DFT results

| Formula | Space group | Case | Functional | Remark | Maximum S²σ/τ at 300 K [×10¹⁰ W/(m K² s)] | Maximum S²σ/τ at 600 K [×10¹⁰ W/(m K² s)] | Maximum S²σ/τ at 900 K [×10¹⁰ W/(m K² s)] |
|---|---|---|---|---|---|---|---|
| Na2AuAs | Cmcm | holes | r²SCAN + SOC | The undoped crystal's own electrons and holes change the coefficient by 10 μV/K or more up to 10¹⁹ per cm³ at 600 K and up to 10¹⁹ at 900 K, and the second set's often at heavier doping and lower temperature too. Those values, of which some even have their sign reversed, hang on the gap, and on giving electrons and holes the same relaxation time. r2SCAN usually makes a gap too narrow. HSE06 gives these bands a gap of 0.69 eV | 23 | 40 | 54 |